Simulation summary

Compound	Symmetry	Case	Functional	Remark	Result
CaLa4ZnSe8	I-4	-	PET-OMat-S (machine-learned potential)	-	wavenumber of the lowest-lying optical phonon at the Brillouin zone centre (negative if imaginary) -26.42 cm^-1
Pb2ZrSnO6	I4mm	-	PBE	-	computed direct gap E_g,dir 2.663 eV
Mg2Sc2AlGaO8	Pm	+0.8% uniaxial strain parallel to [100]	LDA	doubtful: the differences between the cells may be largely numerical noise or rounding	electron effective mass m* 0.46 m₀
AgCuO	Cmme	+3.6% uniaxial strain parallel to [001]	PBE+D3	-	cell volume per atom 15.6 Å3/atom